harmonic transition-state theory on optB88-vdW//rev-vdW-DF2 predicts that the reaction (MeCp)* + O* → cyclo[C(CH2)CHCHCHCH]* + OH* on Rh(111) (remark: the same calculation in rev-vdW-DF2 missed its lab check on barriers; the barrier may be too low, as DFT didn't follow the whole path) has a log10 of the forward reaction rate per site in s⁻¹ at unit coverages and 200 °C of 2.1, a log10 of the forward reaction rate per site in s⁻¹ at unit coverages and 300 °C of 4.0, a log10 of the forward reaction rate per site in s⁻¹ at unit coverages and 400 °C of 5.3 and a log10 of the reverse rate constant in s⁻¹ at 300 °C, per site at unit coverages of 3.0.

HSE06 on r2SCAN+rVV10 geometries gives Ba3Hf2O7 (space group I4/mmm) a calculated bandgap of 5.19 eV.

ωB97M-V without VV10//ωB97X-D3(BJ) predicts that gaseous SiF(OMe)3 (name: fluorotrimethoxysilane) has a dipole moment of 0.20 D.

LAK + Boltzmann transport with a constant mean free path gives Zr6PtSb2 (space group P-62m) (geometry optimized at the r²SCAN level) (remark: not checked against measurements) a transverse ordinary magnetoresistance Δρ/ρ0 (three-axis mean, B × mean free path = 100 T·nm) of 1.1 %, a transverse ordinary magnetoresistance Δρ/ρ0 (three-axis mean, B × mean free path = 1000 T·nm) of 44 %, a longitudinal orbital MR (three-axis average, field × mean free path = 100 T nm) of 0.59 % and a longitudinal orbital MR (three-axis average, field × mean free path = 1000 T nm) of 23 %.